Simulation summary

* orthorhombic Zr4CuO2 (No. 63): r2SCAN density 7.21 g/cm³, energy above competing phases 52 meV/atom, cohesive energy 6.31 eV/atom, states at Fermi level 0.45 per eV per atom
* tetragonal LaFe2P2 (No. 139): r2SCAN density 6.15 g/cm³, energy above competing phases 7 meV/atom, cohesive energy 4.93 eV/atom, states at Fermi level 0.42 per eV per atom
* monoclinic lanthanum nickel manganite (No. 14): r2SCAN density 6.99 g/cm³, energy above competing phases -45 meV/atom, cohesive energy 6.12 eV/atom
* rhombohedral Mg3MoO6 (No. 146): r2SCAN density 4.20 g/cm³, energy above competing phases 44 meV/atom, cohesive energy 5.42 eV/atom
* CdI2-type cobalt dioxide: r²SCAN+U+rVV10 density 5.11 g/cm³, energy above competing phases 201 meV/atom
* beta-molybdenum digermanide: r2SCAN density 8.88 g/cm³, energy above competing phases 47 meV/atom, cohesive energy 4.56 eV/atom, states at Fermi level 0.12 per eV per atom [experimental value: density = 8.91 g/cm³ (β, MoSi2 type, X-ray)]
* hexagonal BaAl12O19 (No. 186): r2SCAN density 4.24 g/cm³, energy above competing phases 11 meV/atom, cohesive energy 6.41 eV/atom [experimental value: BaAl12O19 (β-alumina, P63/mmc): density = 3.69 g/cm³]
* monoclinic Mg4MnTiO8 (No. 10): r²SCAN+U density 3.67 g/cm³, energy above competing phases 335 meV/atom
* Zr2Co2Pb (P4/mbm): r2SCAN density 9.41 g/cm³, energy above competing phases 37 meV/atom, cohesive energy 4.99 eV/atom, states at Fermi level 0.27 per eV per atom
* Zr8C4N (R-3m): r2SCAN density 6.39 g/cm³, energy above competing phases 24 meV/atom, cohesive energy 7.21 eV/atom, states at Fermi level 0.28 per eV per atom
* rhombohedral SrBi2Se4 (No. 166): rev-vdW-DF2 density 6.60 g/cm³, energy above competing phases 29 meV/atom
* cubic MgCd3Se4 (No. 215): r2SCAN density 4.99 g/cm³, energy above competing phases 3 meV/atom, cohesive energy 2.82 eV/atom
* tetragonal AgMg2GaTe4 (No. 121): r2SCAN density 4.75 g/cm³, energy above competing phases 13 meV/atom, cohesive energy 2.96 eV/atom
* tetragonal LiSc2Pt2 (No. 127): r2SCAN density 8.67 g/cm³, energy above competing phases 55 meV/atom, cohesive energy 5.21 eV/atom, states at Fermi level 0.64 per eV per atom
* Ta2Cr2C3 (C2/m): PBEsol density 11.18 g/cm³, energy above competing phases 3 meV/atom, states at Fermi level 0.48 per eV per atom
* monoclinic Zr3Ni4As4 (No. 6): r2SCAN density 7.57 g/cm³, energy above competing phases 40 meV/atom, cohesive energy 5.13 eV/atom, states at Fermi level 0.20 per eV per atom